| formula | symmetry | case | method | remark | result |
|---|---|---|---|---|---|
| BaIr2In9 | P6/mmm | r2SCAN structure | r2SCAN + Boltzmann transport with a constant mean free path | not checked against measurements | three-axis-averaged transverse orbital Δρ/ρ(0) at Bℓ = 100 T nm (ℓ the mean free path) 1.2 %; three-axis-averaged transverse orbital Δρ/ρ(0) at Bℓ = 1000 T nm (ℓ the mean free path) 41 %; relative resistivity change from orbital motion in a longitudinal magnetic field, averaged over three axes at Bℓ = 100 T nm 0.50 %; relative resistivity change from orbital motion in a longitudinal magnetic field, averaged over three axes at Bℓ = 1000 T nm 17 % |
| short-circuited Pt/PbTiO3/Pt heterostructure (tetragonal P4mm film, all layers (001)-oriented) | - | 9 cation planes thick, ending in PbO, fcc Pt strained to fit the film, abrupt single-domain model | r2SCAN+rVV10 | not checked against measurements | algebraically smaller principal strain of the electrode made commensurate with the film (compression negative) -1.4 %; higher principal epitaxial strain of the electrode on the film (tensile positive) -1.4 % |
| the aqueous oxidation of the Si-H bond of Si(SiH3)F2-H (a cluster model of silicon) by HO2⁻ | - | 3 further explicit waters, etchant at 1 mol/L, multistep oxidation | ωB97M-V/SMD//B3LYP-D4 | this method missed its lab check; probably too high, as this functional overestimates saddles with a long O-O bond | electronic energy of the second transition state relative to the separated reactants (H-O forms, Si-H breaks, O-O breaks and H transfer) -31.5 kJ/mol |
| cubic Cu | #225 | F_Cu-O_i pair, 108-site supercell, 3.26 Å apart, sharing 1 host neighbour, O beside 6 Cu | PBEsol on rescaled r2SCAN geometries | not checked against measurements; the interaction reaches far, so further shells and periodic images may matter | E_b (positive if bound) 0.035 eV |
| bare (110) face of molybdenum | - | reaction [C2H5O]* + Ru(tmm)(CO)3 → [C2H5O]Ru(tmm)(CO)2* + CO (Ru(tmm)(CO)3 = tricarbonyl(trimethylenemethane)ruthenium) at a full inhibitor layer of ethanol (bound by EtOH → C2H5O* + ½ H2; 5.9 per nm²), 1.54 nm² cell | r2SCAN+rVV10 | not checked against measurements; from a constrained structure, not a true saddle | transition-state energy relative to the separated reactants 2.49 eV; E_a from the adsorbed state 2.98 eV |
| reaction Ru(EtCp)(dmpd)* + H* → Ru(dmpd)* + EtCpH* on Ru(10-15) | - | EtCpH: 1-ethylcyclopentadiene, dmpd: 2,4-dimethylpentadienyl | r2SCAN+rVV10//rev-vdW-DF2 | the same calculation in rev-vdW-DF2 missed its lab check; the path may rise further; the barrier may be far too high, as the path may not begin at the reactant's lowest pose; only an estimate, as no saddle converged | activation energy relative to the separately adsorbed reactants 1.96 eV |
| gaseous bis(1-dimethylamino-2-methyl-2-propoxo)tin (Sn(dmamp)2) | - | C atom (bonded to 2 H, N and C; one of 2 alike), isolated molecule | r2SCAN on r2SCAN+rVV10 geometries | - | Bader effective charge of carbon in the ground state 0.39 e; atoms-in-molecules (AIM) charge on C with the core vacancy present and its charge counted -0.75 e |
| wurtzite GaN with 16.7% Nd on the cation sublattice | - | stress-free, one quasi-random Ga40Nd8N48 cell | r2SCAN+rVV10 | - | volume per cation site 25.04 Å^3; c/a ratio 1.605; mean wurtzite internal parameter u 0.3806 |
| bare Cu2O(111) | - | ordered monolayer of the amine C6H7N (R-NH2 → RNH2*, R = phenyl) | optB88-vdW on rev-vdW-DF2 geometries | this kind of calculation missed its lab check; a non-stoichiometric surface may be more stable; at one density or more, not every molecule is bonded to the surface; at one density or more, includes a rearrangement of the surface | packing density with the lower energy per molecule (3.23 vs. 4.84) 3.23 molecules/nm² |
| amorphous InGaZnO4 (cooled at 270 K/ps) | - | H atom (of a hydroxyl; nearest O at 1.022 and 1.55 Å; its O has In at 2.12 Å (which has 6 O), In at 2.30 Å (6 O), In at 2.41 Å (4 O)) at interstitial H (charge -1; as a hydroxyl; nearest metals Zn at 2.6 Å, In at 2.7 Å, In at 2.7 Å, In at 2.7 Å and In at 2.9 Å) | DFT-r2SCAN | such values missed their lab check, which had only other elements; a learned potential made the glass; it may ionize in a larger cell; metals trap two of the electrons, and in HSE06 such forms are almost never as stable as charge +1 | ²H C_Q 0.147 MHz; quadrupolar asymmetry parameter η_Q 0.06 |
| Al at the coincidence interface of Ru(0001) with Al-terminated α-Al2O3(0001) | - | most stable interstitial site, one solute atom per 0.76 nm², matched at 3:1 surface cells, rotated by 30°, Al2O3 strained by -1.6% and -1.6% | DFT-r2SCAN | not checked against measurements; an idealized interface, with no sites tried inside the Al2O3; the cell's two interfaces act on each other across the thin layer | segregation energy relative to a substitutional site in bulk Ru (negative = favorable segregation) 0.59 eV |
| bare (110) face of tungsten | - | reaction Ru(tmm)(CO)3 → C7H5O3Ru* + H* (by C-H scission; Ru(tmm)(CO)3 = tricarbonyl(trimethylenemethane)ruthenium) at a full inhibitor layer of aniline (bound by aniline → C6H6N* + ½ H2; 2.0 per nm²), 1.48 nm² cell, gas at 10 Pa | transition-state theory on r2SCAN+rVV10 | not checked against measurements; assumes that the H is carried off; no path to this product was searched; with estimated vibrations | log10 of the net rate per site in s⁻¹ at 150 °C, for this reaction in the absence of competing ones -30.1; log10 of the net rate per site in s⁻¹ at 250 °C, for this reaction in the absence of competing ones -21.8; log10 of the net rate per site in s⁻¹ at 350 °C, for this reaction in the absence of competing ones -16.2 |